DFT results

## cubic Y2O3 [Ia-3], F on O's site next to F on O's site, charge +1, spin 1/2, about C1 symmetry, nucleus: Y with 6 O at 2.28 to 2.33 Å, 3.89 Å from the atom with the most spin
r²SCAN on HSE06 geometries results
remark: hardly checked against measurements for such a metal; this charge is never the stable one; the orbital term is left out, and may be large; the isotropic part lacks core polarization
A<sub>iso</sub>(⁸⁹Y): -17.6 MHz
A<sub>dip</sub>(⁸⁹Y) (A∥ = A<sub>iso</sub> + 2A_dip): -1.10 MHz